Calculated properties

[PET-OMat-S (machine-learned potential)] TaMoFe4 in P-3m1: volume = 12.6 A^3/atom
[HSE06 hybrid DFT] Ag2GaS3 in Cc, (010) surface, 17.9 Å film: DOS within ~0.2 eV of E_F = 0.490 states/eV per atom